DFT results

wurtzite AlN (space group P63mc), Na on Al's site, in its lowest form at each charge / r²SCAN (remark: not checked against measurements) / lowest principal value of the elastic dipole (positive if it expands the crystal) (charge -2, Fermi level at the valence band top): -1.5 eV / middle principal value of the elastic dipole (positive if it expands the crystal) (charge -2, Fermi level at the valence band top): 21.9 eV / highest principal value of the elastic dipole (positive if it expands the crystal) (charge -2, Fermi level at the valence band top): 21.9 eV
beta-Si3N4, P_Si-C_Si pair, ground-state configuration in each charge state / DD-r2SCAN (remark: not checked against measurements) / lowest principal value of the elastic dipole (positive if it expands the crystal) (charge -1, Fermi level at the valence band top): -13.6 eV / middle principal value of the elastic dipole (positive if it expands the crystal) (charge -1, Fermi level at the valence band top): -13.4 eV / highest principal value of the elastic dipole (positive if it expands the crystal) (charge -1, Fermi level at the valence band top): 0.5 eV